DFT results

an intermediate of the gas-phase ligand exchange HfF4 + AlH(CH3)2 → HfHF3 + Al(CH3)2F, singlet, with both the old and the new bonds / r2SCAN-D4//ωB97X-D3(BJ) (remark: not checked against measurements) / enthalpy change from the free reactants at 298 K -124.3 kJ mol⁻¹
aqueous conversion of [Co(C2H4O7P2)(H2O)4]²⁻ (octahedral, quartet, ligand bound by 2 phosphoryl O, protonated at alcohol O) to [Co(C2H4O7P2)(H2O)3]²⁻ (trigonal bipyramidal, quartet, ligand bound by 2 phosphoryl O, protonated at alcohol O), balanced by liquid water; ligand, in any protonation state: 1-hydroxyethane-1,1-diphosphonate / ωB97M-V/SMD//B3LYP-D4 with no outer waters (remark: not checked against measurements) / ΔG⦵ at 25 °C 13.5 kJ mol⁻¹
[Fe(C2O4)(H2O)4] species in an aqueous medium, octahedral, quintet, ligand bound by 2 carboxyl O; ligand, in any protonation state: oxalate / ωB97M-V/SMD//B3LYP-D4 with no outer waters / IAO partial charge of Fe 1.42 e / intrinsic atomic orbital charge on the oxalate ligand -1.76 e / average H2O ligand charge (IAO) 0.08 e / intrinsic atomic orbital (IAO) charge of the most positive hydrogen 0.434 e / atomic spin population of iron 3.78
SiOCH model surface of methylated a-SiO2 (2.8 Si-CH3/nm², 1.4 OH/nm²), reaction O-H* + SiMe2Cl2 → O-SiMe2Cl* + HCl (SiMe2Cl2 = dichlorodimethylsilane), supercell area of 1.45 nm² / r2SCAN+rVV10 (remark: not checked against measurements; one patch of a glass that a learned potential made; the slab may have a lower form) / reaction energy from the separated reactants to the adsorbed products -0.73 eV / ΔE_r for non-interacting reactants going to non-interacting products -0.42 eV / E_des of the gaseous product 0.31 eV
isolated neutral B–Al atom pair, lowest-energy electronic solution found, interaction potential in units of the bare nucleus–nucleus Coulomb energy / scalar-relativistic r2SCAN (remark: not checked against measurements) / ratio of the interatomic potential to the unscreened nuclear Coulomb repulsion at 1.3 Å 0.00941 / ratio of the interatomic potential to the unscreened nuclear Coulomb repulsion at 1.4 Å 0.00508 / ratio of the interatomic potential to the unscreened nuclear Coulomb repulsion at 1.5 Å 0.00170 / ratio of the interatomic potential to the unscreened nuclear Coulomb repulsion at 1.6 Å -0.000829 / ratio of the interatomic potential to the unscreened nuclear Coulomb repulsion at 1.8 Å -0.00388
isolated neutral Ar–As atom pair, collision: head-on, energy: CM frame, electronic state: lowest found / scalar-relativistic CCSD(T) (remark: not checked against measurements) / r_min(E = 1 eV) 2.537 Å / r_min(E = 3 eV) 2.051 Å / r_min(E = 10 eV) 1.618 Å / r_min(E = 30 eV) 1.325 Å / r_min(E = 100 eV) 1.024 Å / r_min(E = 300 eV) 0.751 Å
reduced-density amorphous InGaZnO4 (ρ = 5.24 g cm⁻³), Zn atom (bonded to 5 O; 3.23 Å from the defect) at an O vacancy holding one H (charge -1; as H on metal; the missing O was bonded to 2 Ga and 2 Zn; nearest metals Ga at 1.8 Å, Zn at 2.5 Å, Ga at 2.9 Å, In at 3.3 Å and Zn at 3.5 Å) / r2SCAN (remark: such values missed their lab check; a learned potential made the glass; it may ionize in a larger cell; metals trap two of the electrons, and in HSE06 such forms are almost never as stable as charge +1; includes a lasting rearrangement of the glass) / C_Q (e²qQ/h) of ⁶⁷Zn 13.9 MHz / asymmetry η_Q of the quadrupole coupling tensor 0.35
fluorinated β-Ga2O3(010), with 11.6 F per nm², reaction Ga* + 3 F* + CH3SH(g) → Ga vacancy + GaF2(SCH3)(g) + HF(g) at a top Ga atom (originally bonded to 3 F and 2 O), 1.37 nm² cell / HSE06-D3(BJ)//r2SCAN+rVV10 (remark: r2SCAN+rVV10 missed its lab check on which materials etch; the surface is metastable, as it has a lower form) / net reaction energy per atom removed 4.00 eV
Br⁺ fragment ion production via e⁻ + InBr3(C2H4) → InBr2(C2H4) + Br⁺ + 2e⁻ in the gas phase / CCSD(T)//ωB97X-D3(BJ) (remark: not checked against measurements) / thermodynamic energy threshold E_thr at 0 K 15.00 eV
CH3NCCH2 on the silicon-terminated IrSi(011) surface, Miller index referred to axes b < a < c / detailed balance with unit sticking on RPBE//rev-vdW-DF2 (remark: the same calculation in rev-vdW-DF2 missed its lab check on binding energies) / log₁₀ of the desorption rate coefficient in s⁻¹ at 200 °C 2.7 / log₁₀ of the desorption rate coefficient in s⁻¹ at 300 °C 5.5 / log₁₀ of the desorption rate coefficient in s⁻¹ at 400 °C 7.5
elementary step cyclo[C(C(CH3)2)CHCHC(CH3)CHCH]* + O* -> cyclo[C(C(CH2)(CH3))CHCHC(CH3)CHCH]* + OH* on the Ru(10-11) surface / optB88-vdW//rev-vdW-DF2 (remark: not checked against measurements) / ΔE_rxn (species adsorbed separately) 0.03 eV
cluster of 6 Mo atoms on Co(0001), minimum-energy piled-up or vertical arrangement / RPBE / minimum Mo–Mo distance within the cluster 2.41 Å / closest contact with a surface Co atom 2.38 Å / cluster net charge from Bader analysis 1.00 e / net Hirshfeld spin moment of the cluster 0.4 μ_B / E_adh, frozen free-cluster reference (positive = bound) 11.32 eV